non-SCC DFTB (tight binding) run on BN (boron nitride) (#216), [110] axis strained by +2.4%, remaining dimensions unchanged finished: CBM effective mass = 0.52 m0
DFT-PBEsol run on Na2HgI4 (P-42m) finished: CBM effective mass = 0.41 m0